We ran DD-PBE0 on HSE06 geometries on vanadium (V, which isn't a vacancy) on Hf's site in monoclinic HfO2 [P21/c] (charge -1, spin 1, about C1 symmetry, nucleus: O with 2 Hf at 2.02 to 2.08 Å and 1 V at 2.05 Å, 2.05 Å from the atom with the most spin) and found that its ¹⁷O isotropic hyperfine coupling constant is 3.55 MHz, its A_dip(¹⁷O) (A∥ = A_iso + 2A_dip) is -1.43 MHz, its ¹⁷O nuclear quadrupole coupling e²Qq/h is -1.97 MHz and its Voronoi spin population of the atom is 0.027 electrons.